ZnMg2O3 (P4/nmm), -1.5% [100] uniaxial strain / rigid-ion Morse (force field) / energy relative to the unstrained cell: 1.810 meV/atom / uniaxial stress, positive in tension: -4.168 GPa